Simulation summary

crystalline W<sub>3</sub>TiN<sub>4</sub>/amorphous hafnium silicate interface, with 7 interfacial O atoms per nm² by DFT-r2SCAN (remark: a learned potential made the glass) -> work function of the separated electrode 6.116 eV
crystalline Ti<sub>3</sub>NbN<sub>4</sub>/amorphous hafnium silicate interface by DFT-r2SCAN (remark: a learned potential made the glass) -> work function of the separated electrode 2.827 eV, unrelaxed W<sub>sep</sub> 1.197 J m⁻²
crystalline IrNb/amorphous alumina interface, with 4.5 interfacial O atoms per nm² by DFT-r2SCAN (remark: a learned potential made the glass) -> work function of the separated electrode 4.887 eV, unrelaxed W<sub>sep</sub> 2.831 J m⁻²
Ti<sub>3</sub>Ta/amorphous zirconia interface by DFT-r2SCAN (remark: a learned potential made the glass) -> work function of the separated electrode 3.686 eV, unrelaxed W<sub>sep</sub> 4.512 J m⁻²
crystalline Ir<sub>3</sub>Be/amorphous hafnium oxide interface, with 7 interfacial O atoms per nm² by DFT-r2SCAN (remark: a learned potential made the glass) -> work function of the separated electrode 5.249 eV, unrelaxed W<sub>sep</sub> 3.133 J m⁻²
crystalline MoRu/amorphous hafnium oxide interface, with 7 interfacial O atoms per nm² by DFT-r2SCAN (remark: a learned potential made the glass) -> work function of the separated electrode 5.745 eV, unrelaxed W<sub>sep</sub> 2.677 J m⁻²
crystalline MoNi/amorphous hafnium silicate interface, with 2 interfacial O atoms per nm² by DFT-r2SCAN (remark: a learned potential made the glass) -> work function of the separated electrode 4.649 eV, unrelaxed W<sub>sep</sub> 1.610 J m⁻²
largely disordered AlTl on amorphous ZrO2 by DFT-r2SCAN (remark: a learned potential made the glass) -> work function of the separated electrode 3.961 eV, unrelaxed W<sub>sep</sub> 1.245 J m⁻²
crystalline WZrN<sub>2</sub>/amorphous alumina interface, with 7 interfacial O atoms per nm² by DFT-r2SCAN (remark: a learned potential made the glass) -> work function of the separated electrode 4.917 eV
crystalline WYN<sub>2</sub>/amorphous zirconia interface, with 4.5 interfacial O atoms per nm² by DFT-r2SCAN (remark: a learned potential made the glass) -> work function of the separated electrode 4.201 eV
crystalline Ta<sub>3</sub>HfC<sub>4</sub>/amorphous zirconia interface, with 2 interfacial O atoms per nm² by DFT-r2SCAN (remark: a learned potential made the glass) -> work function of the separated electrode 5.386 eV, unrelaxed W<sub>sep</sub> 3.908 J m⁻²
crystalline nickel/amorphous hafnium oxide interface, with 7 interfacial O atoms per nm² by DFT-r2SCAN (remark: a learned potential made the glass) -> work function of the separated electrode 6.423 eV, unrelaxed W<sub>sep</sub> 2.128 J m⁻²
aluminum/amorphous hafnium silicate interface by DFT-r2SCAN (remark: a learned potential made the glass) -> work function of the separated electrode 4.145 eV, unrelaxed W<sub>sep</sub> 1.370 J m⁻²
crystalline MoTiC<sub>2</sub>/amorphous hafnium oxide interface, with 7 interfacial O atoms per nm² by DFT-r2SCAN (remark: a learned potential made the glass) -> work function of the separated electrode 5.593 eV
largely disordered ScV/amorphous hafnium oxide interface, with 2 interfacial O atoms per nm² by DFT-r2SCAN (remark: a learned potential made the glass) -> work function of the separated electrode 3.181 eV, unrelaxed W<sub>sep</sub> 4.507 J m⁻²
largely disordered BaTi/amorphous hafnium oxide interface, with 2 interfacial O atoms per nm² by DFT-r2SCAN (remark: a learned potential made the glass) -> work function of the separated electrode 2.569 eV, unrelaxed W<sub>sep</sub> 3.019 J m⁻²
crystalline MoTaN2 on amorphous Al2O3 with 2 O/nm² between them by DFT-r2SCAN (remark: a learned potential made the glass) -> work function of the separated electrode 4.657 eV, unrelaxed W<sub>sep</sub> 2.876 J m⁻²
MoSr/amorphous zirconia interface by DFT-r2SCAN (remark: a learned potential made the glass) -> work function of the separated electrode 2.811 eV, unrelaxed W<sub>sep</sub> 2.805 J m⁻²
crystalline W<sub>3</sub>ZrN<sub>4</sub>/amorphous hafnium silicate interface, with 2 interfacial O atoms per nm² by DFT-r2SCAN (remark: a learned potential made the glass) -> work function of the separated electrode 5.397 eV, unrelaxed W<sub>sep</sub> 1.422 J m⁻²
largely disordered Ti<sub>3</sub>Sc/amorphous alumina interface, with 2 interfacial O atoms per nm² by DFT-r2SCAN (remark: a learned potential made the glass) -> work function of the separated electrode 3.334 eV, unrelaxed W<sub>sep</sub> 4.157 J m⁻²
crystalline NbTiN<sub>2</sub>/amorphous alumina interface, with 7 interfacial O atoms per nm² by DFT-r2SCAN (remark: a learned potential made the glass) -> work function of the separated electrode 6.196 eV
crystalline PtV/amorphous hafnium silicate interface, with 4.5 interfacial O atoms per nm² by DFT-r2SCAN (remark: a learned potential made the glass) -> work function of the separated electrode 5.289 eV, unrelaxed W<sub>sep</sub> 2.035 J m⁻²
crystalline MoWC<sub>2</sub>/amorphous zirconia interface, with 4.5 interfacial O atoms per nm² by DFT-r2SCAN (remark: a learned potential made the glass) -> work function of the separated electrode 5.479 eV
crystalline WAlN<sub>2</sub>/amorphous zirconia interface by DFT-r2SCAN (remark: a learned potential made the glass) -> work function of the separated electrode 4.125 eV, unrelaxed W<sub>sep</sub> 3.046 J m⁻²
crystalline vanadium nitride/amorphous alumina interface, with 4.5 interfacial O atoms per nm² by DFT-r2SCAN (remark: a learned potential made the glass) -> work function of the separated electrode 5.745 eV
crystalline Ta<sub>3</sub>Ni/amorphous alumina interface, with 4.5 interfacial O atoms per nm² by DFT-r2SCAN (remark: a learned potential made the glass) -> work function of the separated electrode 4.789 eV, unrelaxed W<sub>sep</sub> 2.838 J m⁻²
crystalline IrNb/amorphous hafnium silicate interface, with 4.5 interfacial O atoms per nm² by DFT-r2SCAN (remark: a learned potential made the glass) -> work function of the separated electrode 5.017 eV, unrelaxed W<sub>sep</sub> 2.162 J m⁻²
crystalline Mo<sub>3</sub>TaN<sub>4</sub>/amorphous hafnium oxide interface, with 4.5 interfacial O atoms per nm² by DFT-r2SCAN (remark: a learned potential made the glass) -> work function of the separated electrode 5.986 eV
FeZn/amorphous alumina interface by DFT-r2SCAN (remark: a learned potential made the glass) -> work function of the separated electrode 4.057 eV, unrelaxed W<sub>sep</sub> 0.800 J m⁻²
TiW/amorphous zirconia interface by DFT-r2SCAN (remark: a learned potential made the glass) -> work function of the separated electrode 3.694 eV, unrelaxed W<sub>sep</sub> 4.072 J m⁻²
crystalline Ru<sub>3</sub>W/amorphous alumina interface, with 2 interfacial O atoms per nm² by DFT-r2SCAN (remark: a learned potential made the glass) -> work function of the separated electrode 5.269 eV, unrelaxed W<sub>sep</sub> 1.797 J m⁻²
crystalline Hf<sub>3</sub>TiC<sub>4</sub>/amorphous hafnium oxide interface, with 2 interfacial O atoms per nm² by DFT-r2SCAN (remark: a learned potential made the glass) -> work function of the separated electrode 4.647 eV, unrelaxed W<sub>sep</sub> 3.767 J m⁻²